DFT results

When SiCl4 adsorbed on fluorinated bixbyite In2O3(111), with 3.4 bridging F per nm² (coverage 0.56 per nm², reacted: split into SiCl3 (on In and O) and Cl (on In), 1 Si-Cl bond opened) is calculated with r²SCAN+rVV10 (remark: not checked against measurements; other products may be lower), the E_ads for reactive adsorption from the gas phase (negative if exothermic) is -1.98 eV.

When a Hf atom (in Cl3Hf; bonded to 3 Cl, and to 2 O of the surface) of the adsorbed product of the step O-H* + HfCl4 → O-HfCl3* + HCl on α-cristobalite SiO2(101) with 4.9 Q³ silanols/nm² (adsorbate coverage of 0.61 per nm²) is calculated with PBEsol ΔSCF on r²SCAN+rVV10 geometries (remark: its lab check passed, but had no case like this; its calibration, in a metal, may not carry over; the product may have lower forms; less sure for a transition metal in a compound), the Hf 4f7/2 XPS peak position on a binding-energy scale zeroed at the adsorbate-free surface's vacuum level and calibrated with one measured line is 22.84 eV.